[r2SCAN] CuPd6Y (space group P4/mmm, tetragonal): electrons per atom (filled shells, Y 4d) = 1.9, band centre from the Fermi level (filled shells, Y 4d) = -2.87 eV, electrons per atom (filled shells, Pd 4d) = 9.3, band centre from the Fermi level (filled shells, Pd 4d) = -2.55 eV, electrons per atom (filled shells, Cu 3d) = 9.8, band centre from the Fermi level (filled shells, Cu 3d) = -1.97 eV
[r2SCAN] TiNb2Au (space group P4mm): elastic constant (C11) = 224 GPa, elastic constant (C12) = 149 GPa, elastic constant (C13) = 124 GPa, elastic constant (C33) = 238 GPa, elastic constant (C44) = 47.8 GPa, elastic constant (C66) = 52.2 GPa
[r2SCAN+rVV10] MnGdKTe3 (space group Cmcm, orthorhombic): nearest neighbours (Mn–Te) = 2.69 Å, nearest neighbours (Gd–Te) = 3.11 Å, nearest neighbours (K–Te) = 3.53 Å
[r2SCAN] Ba3Ga2Sn2 (space group Immm): resistivity times mean free path along worst axis = 287 ×10⁻¹⁶ Ω m²
[r2SCAN] AuMoV (space group C2/m, monoclinic): elastic constant (C44) = 61.5 GPa, elastic constant (C55) = 25.4 GPa, elastic constant (C66) = 79.4 GPa, elastic constant (C15) = 19.4 GPa, elastic constant (C25) = -14.5 GPa, elastic constant (C35) = 3.9 GPa
[r2SCAN+rVV10] C22H18CuEr2N2O18 (space group P-1, triclinic): Curie Weiss temperature without 4f moments = -0.29 K
[r2SCAN] BaSrCu2Sn4 (space group Amm2): nearest neighbours (Cu–Sn) = 2.57 Å, nearest neighbours (Sr–Sn) = 3.51 Å, nearest neighbours (Ba–Sn) = 3.55 Å
[HSE06] C10H15ClN4O2S (space group P-1, triclinic): computed band gap = 2.73 eV
[r2SCAN+rVV10] Ba3GeSe4 (space group Pm): hole mass (along b) = 1.6 m_e, hole mass (at 15° from a) = 2.1 m_e, hole mass (at 15° from the normal to the ab plane) = 5.9 m_e
[r2SCAN] Pt7IrRh4 (space group P-3m1, trigonal): interband ε2 (0.5 eV) = 185, interband ε2 (0.75 eV) = 86, interband ε2 (1 eV) = 55, interband ε2 (1.25 eV) = 42, interband ε2 (1.5 eV) = 35, interband ε2 (2 eV) = 25
[r2SCAN] Co2Y2SiC (space group Immm, orthorhombic): bulk modulus = 125 GPa
[r2SCAN] Ca2Pd3Ga4Si (space group P-4m2): colour CIELAB (L*) = 81, colour CIELAB (a*) = 2, colour CIELAB (b*) = 10, colour CIELAB (C*) = 10